DFT results

Formula  Theory  Remark  Segregation energy relative to the most stable site in bulk Cu (negative = favourable) [eV]
Cl grain-boundary diffusion in fcc Cu along the Σ5 (210)[001] symmetric tilt boundary  RPBE  the same calculation in r2SCAN missed its lab check  -1.20